DFT results

[PBE] NbOsO₄ (space group Cmmm): θD from the mean sound velocity = 509.1 K
[PET-MAD-S 1.6 (machine-learned potential)] TaWMoP₃ (space group P3m1): bulk modulus B = 203 GPa
[MACE-MPA-0 (machine-learned potential)] MgZnSSe (space group R3m): E_form = -1.05 eV atom⁻¹
[MACE-MPA-0 (machine-learned potential)] In3P2As (space group Imm2): E_form = -0.24 eV atom⁻¹
[PET-OMat-S+D3(BJ) (machine-learned potential)] CdI2-type HfSe₂ (remark: without LO-TO splitting): ω_max(Γ) = 221 cm^-1
[PBEsol] MnCoB₂ (space group Pmn2₁): volumetric mass density = 7.206 g cm⁻³, average nearest-neighbor distance = 1.959 Å, length of lattice vector a = 3.010 Å, cell length b = 5.220 Å, unit cell dimension c = 3.974 Å, average of the 7 shortest interatomic distances from the Mn site = 2.148 Å
[rVV10] WTi₃Te₈ (space group P6̄m2): second-order elastic constant C44 = 8.21 GPa
[PBE] MgCd₂Se₂Te (space group P3m1): lowest zone-centre optic mode frequency (negative when imaginary) = 32.98 cm^-1
[PBE] RhPtPb₄ (space group Cmme), +1% uniaxial strain along [100]: mean atomic volume = 23.8 A^3/atom
[PET-MAD-S 1.6 (machine-learned potential)] ordered Ga₀.₇₅Al₀.₂₅N (space group Pm), -0.75% biaxial strain in the (001) plane: mean atomic volume = 11.0 A^3/atom
[PET-OMAD-S (machine-learned potential)] InZn4As3 (space group P4/mmm): modulus of rigidity (Hill average) = 14.30 GPa, VRH Young's modulus = 39.00 GPa, second-order elastic constant C11 = 100.1 GPa, second-order elastic constant C12 = 20.33 GPa, second-order elastic constant C13 = 29.57 GPa, second-order elastic constant C33 = 73.01 GPa
[GLLB-SC] ordered W₀.₂₅Mo₀.₇₅Se₀.₇₅Te₁.₂₅ (space group P3m1): average electron effective mass = 0.45 m0
[WC] TaCuAl₂ (space group I4/mmm): electronic DOS in a window of about ±0.2 eV centered on the Fermi energy = 1.105 states/eV per atom, average band velocity magnitude at EF = 2.666 10⁵ m/s
[PET-OMat-S (machine-learned potential)] Zr₂VCo₃Si₃ (space group Amm2) (remark: without LO-TO splitting): ω_max(Γ) = 411 cm^-1
[GFN1-xTB (tight binding)] ordered W₀.₅Mo₀.₅S₀.₅Se₁.₅ (space group P3m1) (remark: doubtful: it relaxed to a cell whose proportions differ from the given one's by over 8%): calculated direct gap Eg,dir = 1.525 eV
[PBEsol] TlPbI₃ (space group Cmcm), +4.5% shear strain between [001] and [100]: calculated bandgap energy = 2.07 eV; vs measured: unstrained TlPbI3 (Cmcm): band gap 2.3 eV (indirect)